optPBE-vdW predicts that Mg7ZnSeTe7 (Pmm2) has a volume of 32.9 Å³/atom.

PET-MAD-S 1.6 (machine-learned potential) gives LiAg<sub>3</sub>Pb<sub>4</sub>Te<sub>4</sub>F<sub>4</sub> (I-42m) a volume of 22.6 Å³/atom.

r²SCAN gives ordered In<sub>0.1</sub>Ga<sub>0.1</sub>Al<sub>0.8</sub>As<sub>0.4</sub>Sb<sub>0.6</sub> (Pm) a volume of 27.2 Å³/atom.

MS0 predicts that yttrium diselenide (P-1) has a volume of 26.9 Å³/atom.

r²SCAN predicts that IrRhCo<sub>2</sub>Al<sub>4</sub> (P4/mmm) (remark: doubtful) has a volume of 12.5 Å³/atom.

HISS predicts that ordered Cs<sub>0.75</sub>K<sub>0.25</sub>HfTe<sub>2</sub> (R3m) has a volume of 33.2 Å³/atom.

PET-MAD-S 1.6 (machine-learned potential) predicts that Ti<sub>6</sub>SiC<sub>2</sub>N<sub>2</sub> (C2/m) has a volume of 11.8 Å³/atom.

PBEsol predicts that Ru<sub>4</sub>Ni<sub>3</sub>PtAl<sub>8</sub> (I4/mmm) has a volume of 12.7 Å³/atom.

r²SCAN gives Mg3Zn3Se5O (R32) a volume of 21.6 Å³/atom.

PBEsol predicts that Sc<sub>4</sub>CoRu<sub>3</sub>C<sub>8</sub> (I-42m) has a volume of 11.0 Å³/atom.

PBEsol predicts that BaPdBiSb (Cmcm) has a volume of 28.6 Å³/atom.

r²SCAN gives MgTl2SiTeSe3 (Cm) a volume of 28.7 Å³/atom.

PBEsol gives CrRh<sub>3</sub> (P6<sub>3</sub>/mmc) a volume of 12.9 Å³/atom.

MACE-MPA-0 (machine-learned potential) gives Mo<sub>3</sub>Ru<sub>2</sub>Ni (P-6m2) a volume of 14.4 Å³/atom.

PBEsol predicts that RuCo<sub>4</sub>Rh<sub>4</sub> (Cm) has a volume of 12.1 Å³/atom.

r²SCAN gives Mg<sub>2</sub>Pb<sub>3</sub>GeSn<sub>2</sub>Se<sub>8</sub> (C2/m) a volume of 26.0 Å³/atom.